Calculated properties

the formation of Mo(NH)Cl2* and O* from MoO(NH)Cl2* on the Mo/N-terminated β-Mo2N(001) slab was studied in harmonic transition-state theory on r2SCAN+rVV10//rev-vdW-DF2 (remark: the same calculation in rev-vdW-DF2 missed its lab check on barriers; the program warned about an electronic state), where its lg(k_fwd/s⁻¹) at 200 °C equals -5.6, its lg(k_fwd/s⁻¹) at 300 °C equals -2.2, its lg(k_fwd/s⁻¹) at 400 °C equals 0.2 and its log10 of the reverse rate constant in s⁻¹ at 300 °C, per site at unit coverages equals 5.6.
The band of the Zn-O stretch of OH2 bonded to Zn (mixed with the skeletal bend at Zn bonded to four O; 4 modes per cell) on hydroxylated (10-10)-oriented wurtzite ZnO surface with 3.0 × 10¹⁴ terminal OH, 3.0 × 10¹⁴ bridging OH and 3.0 × 10¹⁴ H2O per cm² (1.3 nm² per periodic cell) was studied in rev-vdW-DF2 (remark: such values missed their lab check in r2SCAN+rVV10), where its ω_harm (intensity-weighted mean) equals 374 1/cm.
the polar o-phase of HfO2 (Pca2₁) (epitaxial constraint: polar phase (111), biaxial strain +1%, orientation chosen by lowest energy for this phase) was studied in r2SCAN+rVV10, where its V per cation equals 33.49 Å³ and its mean in-plane stress (tensile positive) equals 3.9 GPa.
Within LAK on r2SCAN geometries, an O atom (bonded to 2 In and 2 Zn; 2.82 Å from the defect) at an O vacancy (charge 0; the missing O was bonded to 1 In, 1 Ga and 2 Zn; nearest metals In at 1.7 Å, Zn at 1.9 Å, Zn at 2.1 Å, Ga at 2.6 Å and In at 3.3 Å) in am-InGaZnO4 (remark: such values missed their lab check; a learned potential made the glass) is found to have a C_Q(¹⁷O) of 3.57 MHz.
the Σ13 (31-40)[0001] symmetric tilt grain boundary in hcp Hf was studied in r2SCAN (remark: not checked against measurements; may depend on the cell's size; the boundary is a wide layer), where its work of separation relative to the crystal's relaxed free surfaces equals 3.33 J m-2.
Within rev-vdW-DF2//r2SCAN+rVV10, the etch step (*Si)2(*SiCl)Si• + BCl3(g) → (*Si)2(*SiCl)SiCl + BCl2(g) (the dangling bond taking Cl from BCl3) on Si(100)-(2×1), with one Cl on each dimer atom (1.18 nm² cell) (remark: not checked against measurements) is found to have an initial-state adsorption energy E_ads (negative values indicate binding) of -0.31 eV, a reaction energy from the separated reactants to the separated products of 0.92 eV, a final-state energy before desorption, relative to the separated reactants of 0.70 eV and an energy of the desorbed gaseous product relative to its adsorbed state of 0.22 eV.
the gas-phase dissociation Co(CO)(NO)(SMe2) → Co(CO)(NO) + Me2S was studied in ωB97M-V//ωB97X-D3(BJ) (remark: not checked against measurements; spin-contaminated), where its bond strength (BDE, 0 K) equals 1.17 eV.
Within r2SCAN+rVV10//rev-vdW-DF2, the reaction MoH2Cp2(g) + 4 H2(g) → Mo(s) + 5 C2H4(g) (remark: this method missed its lab check, putting depositions too far uphill) is found to have an electronic energy of reaction of -0.09 eV, a thermodynamic driving force as ΔG of reaction at 200 °C, each gas at 1 bar of -0.30 eV, a thermodynamic driving force as ΔG of reaction at 300 °C, each gas at 1 bar of -0.48 eV and a thermodynamic driving force as ΔG of reaction at 400 °C, each gas at 1 bar of -0.63 eV.
Within HSE06 on r2SCAN geometries, an O atom (bonded to 2 In and 2 Zn at 1.94 to 2.26 Å) (the lower in coupling of 2 such) in amorphous 2:1:2 indium-gallium-zinc oxide (no defects, quench #1) (remark: such values missed their lab check; a learned potential made the glass; the sign means little, as η is near 1) is found to have a C_Q(¹⁷O) of -2.06 MHz.
Within PBE0-D3(BJ)//ωB97X-D3(BJ), the dissociative (e,2e) reaction of gas-phase CF3CHFCHF2 leading to neutral CHF2CHCF3 and the F⁺ ion (parent molecule: 1,1,1,2,3,3-hexafluoropropane) is found to have a 0 K thermochemical threshold energy of 21.95 eV.
Within r2SCAN on HSE06 geometries, interstitial H in alpha-quartz GeO2 (P3121) (charge 0, spin 1/2, about C1 symmetry, nucleus: O with 1 H at 0.98 Å and 1 Ge at 1.78 Å, 2.24 Å from the atom with the most spin) (remark: this charge is never the stable one; in a test radical the isotropic part was over 25% off the all-electron value) is found to have a ¹⁷O isotropic hyperfine coupling constant of -219 MHz and a ¹⁷O anisotropic hfi parameter (A∥ − a)/2 of -12.4 MHz.
Within r2SCAN+rVV10, an adatom of H on free-standing monolayer WSe2 (2H) under 2% biaxial tension is found to have a preferred charge state when the Fermi level lies at the middle of the band gap of 1 e.
Sb on Se's site in GeAsSe (Pnna) was studied in r2SCAN+rVV10 with HSE06 band edges (remark: this method missed its lab check), where its most positive thermodynamically stable charge state equals 1 e and its lowest stable charge state q equals -1 e.
A Hf-for-Sn substitution (HfSn) in alpha-SnO (dopant-favourable growth limit, (Δμ_Hf, Δμ_Sn) = (-5.73, 0) eV with respect to the elements) was studied in r2SCAN+rVV10 with HSE06 band edges (remark: an unsure finite-size correction; not checked against measurements), where its formation energy in the +1 charge state with the Fermi level at the valence band maximum equals 3.12 eV and its defect formation energy E^f for a mid-gap Fermi level equals 3.25 eV.
Within ωB97M-V without VV10//ωB97X-D3(BJ), gaseous WOF4(AsH3) (name: (arsine)tetrafluorooxotungsten) is found to have a total dipole moment of 3.71 D.
Within vdW-DF2, SiF4 on clean CoSi2(111) with a Si-Co-Si trilayer termination (coverage 0.91 per nm², reacted: split into SiF3 (on Co) and F (on Si), 1 Si-F bond opened) (remark: not checked against measurements; other products may be lower) is found to have a reactive adsorption energy relative to the gas-phase molecule (negative = exothermic) of -0.25 eV.
Within HSE06, interstitial K (K_i) in alpha-quartz SiO2 (total magnetic moment 0 μB for q = +1 and 1 μB for q = 0) (remark: one charge is never the lowest (negative U); such values missed their lab check) is found to have a lattice relaxation energy in charge state +1, starting from the relaxed structure of charge state 0 of 3.39 eV.
Within HSE06 on r2SCAN geometries, a Zn atom (neighbours O at 1.90, 1.97, 1.98 and 2.01 Å; nearest metal Ga at 3.07 Å; 4.41 Å from the defect) at an O vacancy (charge +1; the missing O was bonded to 2 Ga and 1 Zn; nearest metals Ga at 1.6 Å, Zn at 2.0 Å, Ga at 2.5 Å, Zn at 2.9 Å and Ga at 3.1 Å) in amorphous Ga-Zn-O with Ga:Zn = 2:1 (remark: a learned potential made the glass; this form is never the stable one in HSE06) is found to have a local s spin magnetization inside the PAW sphere of 0.003 electrons, a np↑ − np↓ within the atomic PAW sphere of 0.002 electrons and a l = 2 spin population in the atom's PAW augmentation sphere of 0.000 electrons.
gaseous FeOF⁺ (quintet, cation of: fluorooxoiron) was studied in ωB97X-D3(BJ) (remark: a ground state's spin is unsure), where its internuclear separation R(Fe–O) equals 1.558 Å, its internuclear separation R(Fe–F) equals 1.673 Å and its ∠F–Fe–O equals 109 deg.
interstitial C at the Al3Sc(111)/Ru(0001) coincidence interface (area per solute 0.87 nm², surface cell ratio 3:13, relative rotation 16.1°, residual Ru strain 2.7% / 2.7%) was studied in PBEsol (remark: not checked against measurements; an idealized interface, with no sites tried inside the Ru), where its most negative segregation energy from an interstitial site in bulk Al3Sc (negative if segregation is favoured) equals -0.47 eV.
CH3C(O)NC* + O* → CH2C(O)NC* + OH* on Ni(111) was studied in optB88-vdW//rev-vdW-DF2 (remark: the same calculation in rev-vdW-DF2 missed its lab check), where its energy barrier measured from the isolated adsorbed reactants equals 1.26 eV.
Within r2SCAN + defect scattering theory, NiSi (Pnma) (remark: not checked against measurements; this defect holds the excess only above a site fraction of about 2e-08 at 400 °C) is found to have a ρ0 per at.% excess Ni (dilute limit, Ni_Si antisites) of 10.5 micro-ohm cm.
Within r2SCAN+rVV10, tetrakis(dimethylamido)hafnium adsorbed on a full inhibitor layer of 1,2,4-triazole (bound by triazole → C2H3N3*; 3.8 per nm²) on clean Ru(0001) (in-plane cell area 1.57 nm²) is found to have a closest approach of the molecule's Hf to any inhibitor H atom of 3.05 Å, a height of the precursor Hf atom above the topmost heavy atom of the undisturbed layer of 3.9 Å and a net Bader charge of the adsorbed molecule of 0.02 e.
Within PBE0-D3(BJ)/SMD//B3LYP-D4 with no outer waters, the aqueous conversion of [NbO2(OH)3]²⁻ (distorted trigonal bipyramidal, singlet) to [NbO3(OH)]²⁻ (tetrahedral, singlet) (balanced with H2O(l)) (remark: not checked against measurements) is found to have a standard ΔG at 25 °C of 8.6 kJ/mol.
An O atom (bonded to 2 Ga and 2 Zn; 2.74 Å from the defect) at interstitial H (charge -1; as H on metal; nearest metals Zn at 1.7 Å, Zn at 1.8 Å, Ga at 2.5 Å, Zn at 3.1 Å and Ga at 3.3 Å) in amorphous Ga-Zn oxide (Ga:Zn = 1:1) was studied in r2SCAN (remark: not checked against measurements; a learned potential made the glass; usually not the lowest form at this charge; without the cell's charged background, about 0.2 eV higher per unit of positive charge; with the core hole its sign may differ), where its initial-state O 1s core-level binding energy shift relative to the O average in the defect-free film equals -0.43 eV and its initial-state contribution to the O 1s binding energy shift, referenced to the same atom with no defect present equals -0.16 eV.
Within HSE06-D3(BJ)//r2SCAN+rVV10, the reaction Cl* + H* → HCl(g) (recombinative desorption) at the two atoms of one dimer (Si-Cl and Si-H) on otherwise H-covered Si(001)-2×1, with one P atom just under the site (2.36 nm² cell) (remark: not checked against measurements; its electronic state is in doubt) is found to have an E_rxn to fully separated products of 2.12 eV and a reaction energy with products still adsorbed of 1.90 eV.
The band of the less bonded N-H stretch of hydrogen-bonded NH2 bonded to Al (3 modes per cell) on AlN(0001) with 0.75 ML NH2 and 0.25 ML NH3 on the top-layer Al atoms (1.0 nm² per periodic cell) was studied in rev-vdW-DF2 (remark: the slab has an unscreened polarization field), where its bond length averaged over the stretching bonds equals 1.023 Å.
the reaction BC* → B* + C* on Al/Sc-terminated Al3Sc(111) was studied in harmonic transition-state theory on optB88-vdW//rev-vdW-DF2 (remark: the same calculation in rev-vdW-DF2 missed its lab check on barriers), where its lg(k_fwd/s⁻¹) at 200 °C equals 2.3, its lg(k_fwd/s⁻¹) at 300 °C equals 4.2 and its lg(k_fwd/s⁻¹) at 400 °C equals 5.5.
the polar dissociation of an isolated W(CO)3(N2) molecule to W(CO)2(N2)⁻ and CO⁺ by electron impact was studied in PBE0-D3(BJ)//ωB97X-D3(BJ) (remark: not checked against measurements), where its 0 K thermochemical threshold energy equals 14.80 eV.
Within ωB97X-D3(BJ), gaseous GeMeCl2⁺ (singlet, cation of: dichloro(methyl)germanium) is found to have an internuclear separation R(Ge–C) of 1.905 Å, a center-to-ligand Ge-Cl separation of 2.051 Å, a smallest C–Ge–Cl bond angle of 122 deg, a max. bond angle C-Ge-Cl of 123 deg and a Cl-Ge-Cl bond angle of 114 deg.
Hf(OiPr)4 adsorbed on β-Si3N4(0001) with 6.0 F and 6.0 NH per nm² (coverage 0.67 per nm², intact) was studied in r2SCAN+rVV10, where its deformation energy of the substrate equals 0.07 eV, its deformation energy of the adsorbate equals 0.21 eV, its interaction energy between the distorted adsorbate and distorted surface equals -1.48 eV and its nonlocal vdW term of the adsorption energy equals -0.79 eV.
Within LAK, interstitial O in a stack of orthorhombic Hf0.5Zr0.5O2 between W(001) electrodes with 6.0 more O per nm² (7.1 Å from the electrode's outer plane at interface 1, in the orthorhombic Hf0.5Zr0.5O2, 7.5×10¹³ per cm²) (remark: one site in one model; the defect moves or rebonds away from this site) is found to have an equilibrium defect charge state at the electrode's Fermi level of -2 e, a number of electrons transferred from the defect to the electrode (Bader) of -1.06 and an atoms-in-molecules (AIM) net charge on the oxygen atom of -1.37 e.